Calculated properties

monoclinic Na<sub>2</sub>PdBr<sub>4</sub> in C2/m, #12 was studied in DD-r2SCANH with spin-orbit coupling, where its DD-r²SCANH direct–fundamental gap difference E<sub>g</sub>,dir − E<sub>g</sub> equals 0.17 eV. orthorhombic K<sub>2</sub>GeAs<sub>2</sub> in Ibam, #72 was studied in DD-r2SCANH with spin-orbit coupling, where its DD-r²SCANH direct–fundamental gap difference E<sub>g</sub>,dir − E<sub>g</sub> equals 0.09 eV.